{"compound": "potassium sodium niobate (KNaNb2O6)", "space_group": "#123", "method": "AM05", "remark": "doubtful: it includes the strain energy of another functional's geometry", "energy relative to the composition-weighted average of KNbO3 and NaNbO3 in their Pm-3m forms [meV atom⁻¹]": 1.238}